Compound, Symmetry, Functional, Result, observed
trigonal Al₄P₂AsSb, "P3m1, #156", PET-OMat-S (machine-learned potential), C44 31.88 GPa; Poisson's ratio (Hill) 0.271; Vickers hardness HV from an empirical formula 5.361 GPa; longitudinal wave speed cL in a polycrystal 5.923 km/s; vt (polycrystal) 3.321 km/s; Debye characteristic temperature from elastic data 383.4 K, -
hexagonal SrAu₃Ag₂, "P6/mmm, #191", SevenNet-0 (machine-learned potential), C44 17.76 GPa; Poisson's ratio (Hill) 0.379; longitudinal wave speed cL in a polycrystal 2.982 km/s; vt (polycrystal) 1.318 km/s; Debye characteristic temperature from elastic data 158.3 K, -
tetragonal V₂Co₃, "I4/mmm, #139", PET-OMat-S (machine-learned potential), C44 95.88 GPa; Poisson's ratio (Hill) 0.353; longitudinal wave speed cL in a polycrystal 5.856 km/s; vt (polycrystal) 2.793 km/s; Debye characteristic temperature from elastic data 413.9 K, -
rhombohedral La₂TiInO₆, "R3̄, #148", DFT-PBEsol, C44 45.98 GPa; max. atomic spin moment ms 0.573 Bohr magnetons; Poisson's ratio (Hill) 0.358; longitudinal wave speed cL in a polycrystal 5.730 km/s; vt (polycrystal) 2.696 km/s; Debye characteristic temperature from elastic data 384.3 K, -
Ba3PtO4, I4/mmm, PET-MAD-S 1.6 (machine-learned potential), C44 6.61 GPa; Poisson's ratio (Hill) 0.355, -
rhombohedral Hg₇S₃SeTe₃, "R3m, #160", PET-OMat-S (machine-learned potential), C44 12.47 GPa; Poisson's ratio (Hill) 0.337; longitudinal wave speed cL in a polycrystal 2.806 km/s; vt (polycrystal) 1.391 km/s; Debye characteristic temperature from elastic data 146.9 K, -
hexagonal titanium aluminide, "P6₃/mmc, #194", PET-OMAD-S (machine-learned potential), C44 79.68 GPa; Poisson's ratio (Hill) 0.224; longitudinal wave speed cL in a polycrystal 6.698 km/s; vt (polycrystal) 3.994 km/s; Debye characteristic temperature from elastic data 521.8 K, "TiAl (γ, P4/mmm): Poisson's ratio 0.238"
tetragonal MgMoAu₂, "P4/mmm, #123", PET-OMat-S (machine-learned potential), C44 79.67 GPa; Poisson's ratio (Hill) 0.359; longitudinal wave speed cL in a polycrystal 3.759 km/s; vt (polycrystal) 1.760 km/s; Debye characteristic temperature from elastic data 229.2 K, -
trigonal Sn₂MoS₂Se₄, "P3̄m1, #164", rVV10, C44 8.37 GPa; Poisson's ratio (Hill) 0.295, -
tetragonal Al₄NP₂Sb, "P4̄m2, #115", DFT-PBEsol, C44 47.04 GPa; Poisson's ratio (Hill) 0.297; Vickers hardness HV from an empirical formula 6.315 GPa; longitudinal wave speed cL in a polycrystal 6.582 km/s; vt (polycrystal) 3.534 km/s; Debye characteristic temperature from elastic data 440.7 K, -
Y2PdAg, Fm-3m, DFT-PBEsol, C44 33.18 GPa; Poisson's ratio (Hill) 0.346; longitudinal wave speed cL in a polycrystal 4.146 km/s; vt (polycrystal) 2.011 km/s; Debye characteristic temperature from elastic data 240.9 K, -
tetragonal MgNb₂Rh₃, "P4/mmm, #123", hybrid DFT (HSE06), C44 83.94 GPa; Poisson's ratio (Hill) 0.366, -
rhombohedral Al₅P₂As₂Bi, "R3m, #160", PET-OMat-S (machine-learned potential), C44 32.42 GPa; Poisson's ratio (Hill) 0.270; longitudinal wave speed cL in a polycrystal 5.326 km/s; vt (polycrystal) 2.988 km/s; Debye characteristic temperature from elastic data 343.1 K, -
tetragonal Cd₂Zn₂SeTe₃, "P4̄m2, #115", Stillinger-Weber (force field), C44 28.41 GPa; Poisson's ratio (Hill) 0.309; longitudinal wave speed cL in a polycrystal 3.791 km/s; vt (polycrystal) 1.994 km/s; Debye characteristic temperature from elastic data 214.7 K, -
trigonal MgRh₂ZnGa₂, "P3̄m1, #164", PET-MAD-S 1.6 (machine-learned potential), C44 42.82 GPa; Poisson's ratio (Hill) 0.334; longitudinal wave speed cL in a polycrystal 4.704 km/s; vt (polycrystal) 2.350 km/s; Debye characteristic temperature from elastic data 323.4 K, -
rhombohedral CuCd₂Zn₃O₆, "R3, #146", PET-OMat-S (machine-learned potential), C44 18.21 GPa; Poisson's ratio (Hill) 0.396; longitudinal wave speed cL in a polycrystal 4.841 km/s; vt (polycrystal) 2.007 km/s; Debye characteristic temperature from elastic data 282.6 K, -